Computed values

Task: estimate the r2SCAN+D3(BJ) result for LaBrI₂ in Cmcm, No. 63.
Answer: harmonic average of the effective mass of holes over crystal directions 0.735 m₀

Task: estimate the r2SCAN result for a neutral Pt-on-Ag antisite (next to 3 Ag and 9 Pt) in Pt2Ag in P3 (36-atom cell).
Answer: mean outward displacement of first-shell atoms from the defect site -0.013 Å and greatest distance moved by any host atom 0.024 Å

Task: estimate the r2SCAN result for LaRu₂AlO₆ in Pmn2₁, No. 31.
Answer: ΔE_f -2.07 eV per atom

Q: What does SCAN+rVV10 give for a neutral In vacancy (site 3 of 4) in In4Ga3P2As5 in R3m (42-atom cell, from the pure elements) (remark: doubtful: it includes the strain energy of another functional's geometry)?
A: The formation enthalpy is 3.09 eV.

Task: estimate the PBEsol result for CaCo2Sn2 in I4/mmm.
Answer: ΔE_f -0.22 eV per atom

Q: What does r2SCAN give for Ir₄SnP₁₁ in P1, No. 1 (middle dopant pair) (remark: doubtful)?
A: The energy change ΔE on forming the pair from isolated defects is -0.288 eV.

Task: estimate the PBEsol result for a (110) film of Ba2SrZn (about 8 Å thick, with Ca for the outermost Ba).
Answer: D(E) averaged from about 0.2 eV below to about 0.2 eV above E_F 1.342 states/eV per atom

Task: estimate the r2SCAN result for neutral Au on the Zn site (Au_Zn) in Ba₄Au₃Zn in Pmm2, No. 25 (32-atom cell, chemical potentials of the pure elements).
Answer: formation enthalpy -1.23 eV

Q: What does r2SCAN+D3(BJ)-ATM give for Ag₂Cu₃Al₂ in R3m, No. 160?
A: The D(E) averaged from about 0.4 eV below to about 0.4 eV above E_F is 0.293 states/eV per atom.

Task: estimate the PET-MAD-S 1.6 (machine-learned potential) result for neutral Cu on the Ir site (Cu_Ir) in IrAgCu₆ in P4/mmm, No. 123 (32-atom cell, chemical potentials of the pure elements).
Answer: formation enthalpy -0.25 eV

Task: estimate the PBEsol result for neutral Ga on the Ir site (Ga_Ir) in BaIrPtGa₂ in P4/nmm, No. 129 (30-atom cell, chemical potentials of the pure elements).
Answer: formation enthalpy 0.44 eV

Q: What does rVV10 give for a freestanding sheet of AsP₃ in Pm, No. 6 (layer count 2)?
A: The calculated band-gap energy is 1.02 eV.